DFT results

* rhombohedral Ge3Si5 [R3m]: GFN1-xTB (tight binding) volume 23 Å3/atom
* orthorhombic Ge2N2O [Cmc2_1], +1% biaxial strain in the (001) plane, other dimensions held: PBE strain energy per atom 1.736 meV atom⁻¹, average in-plane normal stress (+ tensile, − compressive) 1.938 GPa
* tetragonal CuIn3As2Se2 [P-4m2], +1.5% uniaxial strain along [110]: PBEsol volume 26 Å3/atom
* half-Heusler HfPtGe [F-43m]: LDA volume 19 Å3/atom
* ZrGe2SiO8 [Cmm2]: PET-OMat-S (machine-learned potential) softest optical mode frequency at q = 0 (negative if unstable) 55.43 cm⁻¹
* monoclinic HfNbTi2O8 [Cm]: PBEsol ΔHf -3.1 eV per atom
* rhombohedral Ba2LaTaO6 [R-3]: GW (G0W0@PBE) calculated band gap Eg 5.1 eV
* SnP [P63/mmc], started as wurtzite: LDA (remark: doubtful: it includes the strain energy of another functional's geometry) ΔE relative to I4mm 90.56 meV atom⁻¹
* tetragonal Li2TaNbO6 [P4/mmm]: PBE (remark: doubtful) average electron effective mass 0.42 m_e
* tetragonal Nb2Zr2N3 [I4/mmm], +3.6% uniaxial strain along [110]: AM05 volume 13 Å3/atom
* tetragonal Cr3P [I-4], +1.5% biaxial strain in the (001) plane: PBE (remark: doubtful) out-of-plane strain ε⊥ for the (001) orientation -1.222 %
* orthorhombic Al4O4TeSe [Cmmm]: PBE (remark: doubtful: it includes the strain energy of another functional's geometry) ΔHf -1.7 eV per atom